Computed values

transition-state theory on optB88-vdW//r2SCAN+rVV10 run on a-SiO₂ (4.1 OH/nm²), reaction O-H* + MoO2Cl2 → O-MoO2Cl* + HCl at a full inhibitor layer of butyl(dimethylamino)dimethylsilane (bound by SiMe2(nBu)(NMe2) + H* → SiC6H15* + C2H7N; 2.1 per nm²), 1.45 nm² cell, gas at 10 Pa (remark: not checked against measurements; one patch of a glass that a learned potential made; the slab has a lower form; with estimated vibrations) finished: log10 of the site-normalized net reaction rate in s⁻¹ at 250 °C, with competing channels neglected = -3.5, log10 of the site-normalized net reaction rate in s⁻¹ at 400 °C, with competing channels neglected = -2.8, log10 of the site-normalized net reaction rate in s⁻¹ at 550 °C, with competing channels neglected = -2.3
PBE0-D3(BJ)//ωB97X-D3(BJ) run on the gas-phase dissociative electron attachment e⁻ + B(CH2tBu)Cl2 → BCl2 + CH2tBu⁻ (remark: not checked against measurements) finished: thermodynamic threshold energy at 0 K = 4.28 eV
harmonic transition-state theory on optB88-vdW//rev-vdW-DF2 run on the reaction SiBrI3* → SiI3* + Br* on Si-terminated TiSi(210) (axes b < c < a) (remark: the same calculation in rev-vdW-DF2 missed its lab check on barriers; an adsorbate has partly split; it probably has a faster way to split; no saddle was found on the path) finished: log10 k_fwd (s⁻¹) at 200 °C = 10.7, log10 k_fwd (s⁻¹) at 300 °C = 11.1, log10 k_fwd (s⁻¹) at 400 °C = 11.5, log10 of the reverse reaction rate per site in s⁻¹ at unit coverages and 300 °C = 4.7
B2GP-PLYP-D3(BJ)//ωB97X-D3(BJ) run on gaseous Ru(PF3)4, name: tetrakis(trifluorophosphine)ruthenium (remark: not checked against measurements) finished: vertical ionization energy = 8.83 eV, adiabatic IP = 7.82 eV, VEA = 1.99 eV, electron affinity (adiabatic) = 3.00 eV, anion vertical electron detachment energy (VEDE) = 4.12 eV
CCSD(T)//ωB97X-D3(BJ) run on the gas-phase dissociative electron attachment e⁻ + TaHF → TaH + F⁻ (remark: not checked against measurements; includes a large, rough spin-orbit shift; a ground state's spin is unsure) finished: thermodynamic threshold energy at 0 K = 2.95 eV
PBE0-D3(BJ)//ωB97X-D3(BJ) run on gas-phase DEA reaction WHCl₄ + e⁻ → WHCl₃⁻ + Cl (remark: not checked against measurements) finished: thermodynamic threshold energy at 0 K = 1.13 eV
ωB97M-V//ωB97X-D3(BJ) run on gas-phase dissociative ionization e⁻ + AlMe(vinyl) → Al(vinyl)⁺ + CH3 + 2 e⁻ (remark: not checked against measurements) finished: thermodynamic threshold energy at 0 K = 9.55 eV
rev-vdW-DF2 run on SiH2N(CH3)2 adsorbed on Si-terminated MnP-type RhSi(011) (axes b < a < c) finished: shortest N–Si bond length between adsorbate and surface = 1.96 angstrom, shortest Si–Rh bond length between adsorbate and surface = 2.32 angstrom, shortest adsorbate-surface Si-Si bond length = 2.82 angstrom, shortest H–Rh bond length between adsorbate and surface = 1.93 angstrom, C–N bond length in the adsorbate = 1.49 angstrom, N–Si bond length in the adsorbate = 1.91 angstrom
PBE0-D3(BJ) run on gas-phase reaction SiMe3(NMe2) + H2O → SiMe2(NMe2)(OH) + CH4 finished: absolute value of the TS imaginary frequency = 1197 1/cm, dTS(O-H), breaking bond = 1.244 angstrom, dTS(Si-C), breaking bond = 2.259 angstrom, interatomic distance between carbon and hydrogen in the transition state, for the bond that forms = 1.341 angstrom, interatomic distance between silicon and oxygen in the transition state, for the bond that forms = 2.000 angstrom
harmonic transition-state theory on optB88-vdW//rev-vdW-DF2 run on SiCl₃N(CH₃)₂(ads) → N(CH₃)₂(ads) + SiCl₃(ads) on PtSi(011) with Si termination, axes b < a < c (remark: the same calculation in rev-vdW-DF2 missed its lab check on barriers) finished: log10 k_fwd (s⁻¹) at 200 °C = 5.8, log10 k_fwd (s⁻¹) at 300 °C = 6.9, log10 k_fwd (s⁻¹) at 400 °C = 7.7, log10 of the reverse reaction rate per site in s⁻¹ at unit coverages and 300 °C = -4.2, log₁₀ of the surface reaction probability per collision from the gas phase at 300 °C = -3.7
LAK on r2SCAN geometries run on indium gallium oxide (amorphous, 2 In per 1 Ga), Ga atom (bonded to 4 O at 1.81 to 1.91 Å) (the lower in coupling of 2 such), defect-free, quenched sample 1 (remark: such values missed their lab check; a learned potential made the glass) finished: C_Q(⁷¹Ga) = 19.3 MHz
ωB97X-D3(BJ) run on gas-phase oxidative addition of SiH₄ to IrH(CO)₃ to form IrH₂(SiH₃)(CO)₃ finished: Hirshfeld charge on Ir in the product = -0.02 e